With rev-vdW-DF2//r2SCAN+rVV10, we obtain for the reaction SiH2Cl2(g) → SiHCl2* + H* (dissociative adsorption; SiHCl2 goes to the C atom and H to the Si atom) at the two atoms of one dimer (bare Si and bare C) on clean silicon (001) surface with a 2×1 reconstruction (slab model with a 2.36 nm² lateral cell) (remark: r2SCAN+rVV10 missed its lab check on barriers) an E_a (relative to the adsorbed state) of 0.30 eV, a ΔE_TS with reactants at infinite separation as reference of -0.22 eV, an activation energy of the reverse reaction of 2.21 eV and an E_a,overall (largest energy increase from any state to a later one) of 0.30 eV.
With ωB97M-V//ωB97X-D3(BJ), we obtain for the gas-phase dissociation Hf(MeCp)Me(OMe)⁺ → HfMe(OMe)⁺ + MeCp (remark: not checked against measurements) a D(0 K) of 4.94 eV.